Simulation summary

[DFT-r2SCAN] Cu2GeCl6 in R-3, on the lattice of Cu2SnCl6: calculated smallest direct gap = 0.805 eV
[DFT-PBEsol] Ga3AlP2As2 in Cmm2: calculated smallest direct gap = 1.157 eV
[DFT-HSE06] Sr2GaTaO6 in C2/m: calculated smallest direct gap = 5.736 eV
[HLE17] Mg2Hg2ZnSe5 in R3m: calculated smallest direct gap = 1.054 eV
[MN12-SX] CaPbSSe in R3m: calculated smallest direct gap = 2.451 eV
[DFT-HSE06] BeHg3TeS3 in R3m, -2.4% uniaxial strain along [1-100], other dimensions held: calculated smallest direct gap = 1.266 eV, energy relative to the unstrained cell = 3.707 meV/atom, uniaxial stress, positive in tension = -2.035 GPa
[MVS] KNaLiVTe4 in I-4: calculated smallest direct gap = 0.653 eV
[DFT-HSE06] YScIn2N4 in R-3m: calculated smallest direct gap = 2.964 eV